First-principles data

Calculations on CsLaTiS4 (space group P2_12_12_1) with r2SCAN+rVV10 yield an E_form of -1.9 eV atom⁻¹.

Calculations on YGeS (space group I4/mmm) with HSE06 yield a calculated VBM–CBM gap of 0.0 eV.

With r2SCAN+rVV10, we obtain for RbLi2TeI (space group I4mm) an E_form of -1.3 eV atom⁻¹.

Calculations on LaCu3Zn2 (space group Cmcm) with r²SCAN yield a Zn 3d orbital occupancy per atom of 10 and an EF-referenced center of mass of the occupied Zn 3d partial DOS of -7.50 eV.

Calculations on Ti2RuB2 (space group P4/mbm) with r²SCAN yield an average Ti Bader charge of 1.53 e, an average Ru Bader charge of -0.78 e and an average B Bader charge of -1.15 e.

Calculations on Pd8Cu2Sb (space group C2/m) with r²SCAN yield a maximum ρλ over the transport axes of 18.6 ×10⁻¹⁶ Ω m².

With r²SCAN, we obtain for Cu5Zn4 (space group I4/mmm) a width of the hyperbolic region of 0.00 eV and an average interband ε₂ between 800 and 2500 nm of 4.9.

Calculations on Pr2Ti2O5S2 (space group I4/mmm) with r²SCAN yield a ⟨V_Bader⟩(Pr) of 16.6 Å³, a ⟨V_Bader⟩(Ti) of 7.5 Å³, a ⟨V_Bader⟩(O) of 14.9 Å³ and a ⟨V_Bader⟩(S) of 24.5 Å³.

Calculations on ScNi4P2 (space group P4_2/mnm) with r²SCAN yield an E_form of -0.9 eV atom⁻¹.

Calculations on GeCl2 (space group C2/c) with r2SCAN+rVV10 yield a ⟨V_Bader⟩(Ge) of 19.4 Å³ and a ⟨V_Bader⟩(Cl) of 29.8 Å³.

Calculations on Hf2NbN3 (space group C2/m) with r²SCAN yield a spectral reflectance R(λ) at 450 nm of 69 %, a spectral reflectance R(λ) at 550 nm of 77 %, a spectral reflectance R(λ) at 633 nm of 80 % and a spectral reflectance R(λ) at 650 nm of 81 %.

Calculations on Sc5In (space group Cmmm) with r²SCAN yield a ⟨V_Bader⟩(Sc) of 19.5 Å³ and a ⟨V_Bader⟩(In) of 40.6 Å³.

With r2SCAN+rVV10, we obtain for Cs2CaYbP2 (space group P-4m2) a free-carrier plasma energy without interband screening of 0.68 eV, a minimum unscreened plasma energy over polarizations of 0.49 eV, a lowest plasmon frequency of 6.68 eV, an interband absorption edge of 0.66 eV, a total solar absorptance of an opaque surface of 78 % and a light transmittance τv of a 10 nm layer of 81 %.

With r²SCAN, we obtain for BaNdGaO4 (space group P2_12_12_1) (remark: 4f levels left out) a distance to the convex hull of 0.0 meV/atom and a theoretical density of 6.66 g/cc.

With r²SCAN, we obtain for Ca5Rh2Bi (space group I4/mcm) a ħω_p of 2.26 eV, a √⟨v_F²⟩ of 3.38 ×10⁵ m/s, a figure of merit ρ0λ of 35.1 ×10⁻¹⁶ Ω m², an ωp,min of 1.98 eV, a max. plasma freq. of 2.39 eV and an electrical resistivity times electron mean free path (ρ·λ) for transport along the best axis of 31.4 ×10⁻¹⁶ Ω m².

Calculations on La2Pd4Sn3Bi (space group P-4m2) with r²SCAN yield a λ_dip (reflectance) of 460 nm and a reflectance at the dip of 35 %.

Calculations on vacancy-ordered double perovskite Cs2PtI6 with r2SCAN+rVV10 yield an n-type DOS effective mass of 0.74 m₀, an effective density of states for electrons at T = 300 K of 1.6e+19 per cm³, a spacing of the two lowest CBs of 1.14 eV, an effective hole mass of 1.1 m₀, a DOS effective mass m*_DOS (holes) of 4.1 m₀ and a 300 K effective density of valence-band states NV of 2.1e+20 per cm³.

With r²SCAN, we obtain for Ba2Au4GaGe3 (space group P-4m2) a bulk modulus B of 74 GPa.

With r²SCAN, we obtain for TiV2Mo5 (space group I4/mmm) a dNN(Mo–Mo) of 2.69 Å, a Ti–Mo nearest-neighbor distance of 2.69 Å and a V–Mo nearest-neighbor distance of 2.69 Å.

Calculations on In2Ti2O7 (space group C2/m) with r²SCAN yield a splitting of the top two valence bands of 0.05 eV.

Calculations on Cs3Fe2I8 (space group C2/m) with r2SCAN+U+rVV10 yield an average Cs Bader charge of 0.85 e, an average Fe Bader charge of 1.08 e and an average I Bader charge of -0.59 e.

Calculations on ScPuCl6 (space group C2/m) with r2SCAN+rVV10 yield a hole mass along an axis tilted 12° from [101] of 35 m₀.

Calculations on Pt5Cu4Zn (space group P4/mmm) with r²SCAN yield a ⟨V_Bader⟩(Pt) of 17.2 Å³, a ⟨V_Bader⟩(Cu) of 10.1 Å³ and a ⟨V_Bader⟩(Zn) of 9.9 Å³.

With r²SCAN, we obtain for CsCoC4O4 (space group I-4) a linear pressure coefficient of Eg of -71.6 meV/GPa, a calculated band gap volume deformation potential of 0.82 eV, a calculated dE_g^dir/d ln V of 0.54 eV and a bulk modulus −V(∂P/∂V) of 11.4 GPa.